| Crystal | System | Method | Remark | (+2/0) charge transition level above the VBM of amorphous InGaZnO₄ [eV] | Thermodynamic transition level (+2/0), energy below the conduction band minimum of amorphous InGaZnO₄ [eV] | (+2/0) charge transition level above the VBM of amorphous SiO₂ [eV] | Thermodynamic transition level (+2/0), energy below the conduction band minimum of amorphous SiO₂ [eV] |
|---|---|---|---|---|---|---|---|
| an O vacancy near the interface of amorphous SiO2 on amorphous InGaZnO4 (model 2) | 6.6 Å into the amorphous InGaZnO4 from interface 1, at a site bonded to 3 Ga + 1 In | HSE06 | one site in one model; the glass itself may hold the carrier; a nearby site is lower; a lower state of another sort isn't counted; a lower structure may be missing; this method missed its lab check | 2.26 | 0.36 | 3.71 | 3.76 |